RbGeCl₃ (Pmn2₁); GGA-PBEsol; electron effective mass: 0.89 m_0
Ag₆Cu₂Zn (Fmmm); PET-OMat-S (machine-learned potential); ΔHf: 0.02 eV per atom
Ti3Al7 (C2/m), -2.4% biaxial strain in the (001) plane; OFR2; calculated band gap: 0.00 eV
Nb₂Co (P-3m1), (0001) plane strained biaxially by -3%; MGGAC; electronic DOS in a window of about ±0.2 eV centered on the Fermi energy: 0.754 states/eV per atom; near-EF spin polarization: 31.54 %; largest local magnetic moment (spin contribution): 1.529 μ_B
Ca₂PdIrIn (Pmmn), Pmmn chemical order, 0% hetero-pairs; r²SCAN (remark: doubtful: the average over energy may be far from the value at the Fermi level itself, and can even change the other way); electronic DOS in a window of about ±0.4 eV centered on the Fermi energy: 0.438 states/eV per atom
BaNiPdP4 (I-4m2), -1.5% uniaxial strain along [100], other dimensions held; HSE; electronic DOS in a window of about ±0.2 eV centered on the Fermi energy: 0.235 states/eV per atom; total energy per atom referenced to zero strain: 1.661 meV atom⁻¹; longitudinal stress in uniaxial tension (+) or compression (−): -2.038 GPa
MnCo₂Al (Fm-3m), (110) plane strained biaxially by +1.6%; GGA-PBEsol; mass per unit volume: 7.298 g/cc; avg. NN distance rNN: 2.432 Å; shortest Al nearest-neighbour distance: 2.434 Å; largest Al–ligand distance in the first coordination shell: 2.473 Å; (110) out-of-plane strain: -0.962 %
Mg₂LaInSi (I4mm); r²SCAN; ΔHf: -0.46 eV per atom